{"formula": "reaction Ru(CH2CHCHCH2)(PhEt)(g) + 8/7 chd(g) → Ru(s) + PhEt(g) + 38/21 C6H6(g) + 15/7 H2(g)", "case": "PhEt: ethylbenzene, chd: 1,3-cyclohexadiene", "xc": "optB88-vdW//rev-vdW-DF2", "remark": "this method missed its lab check, putting depositions too far uphill", "reaction energy without zero-point or thermal corrections [eV]": -1.68, "ΔG_rxn (200 °C, each gas at 1 bar) [eV]": -3.82, "ΔG_rxn (300 °C, each gas at 1 bar) [eV]": -4.18, "ΔG_rxn (400 °C, each gas at 1 bar) [eV]": -4.55}
{"formula": "reaction MoH2Cp2(g) + 10 NH3(g) → Mo(s) + 10 HCN(g) + 16 H2(g)", "xc": "RPBE//rev-vdW-DF2", "remark": "this method missed its lab check, putting depositions too far uphill", "reaction energy without zero-point or thermal corrections [eV]": 18.89, "ΔG_rxn (200 °C, each gas at 1 bar) [eV]": 5.67, "ΔG_rxn (300 °C, each gas at 1 bar) [eV]": 3.65, "ΔG_rxn (400 °C, each gas at 1 bar) [eV]": 1.59}